Calculated properties

According to DFT (r2SCAN), MnPd6Au2 in P-1 has an unsigned on-site spin magnetic moment (Mn, w/ SOC) of 4.26 μ_B.
According to DFT (r2SCAN), Sr2Sn3O8 in C2/m has a stiffness coefficient c44 of 57.2 GPa, a stiffness coefficient c55 of 57.1 GPa, a stiffness coefficient c66 of 25.2 GPa, a stiffness coefficient c15 of -2.9 GPa, a stiffness coefficient c25 of -4.1 GPa and a stiffness coefficient c35 of -18.5 GPa.